DFT results

crystal; space group; functional; remark; mixing enthalpy with respect to P21/c SnGeSe3 and P21/c SnSiSe3 [meV per atom]
GeSe12Si3Sn4; P1; hybrid DFT (HSE06); doubtful: it includes the strain energy of another functional's geometry; 3.097
GeSe6SiSn2; P2_1; hybrid DFT (HSE06); doubtful: it includes the strain energy of another functional's geometry; 0.908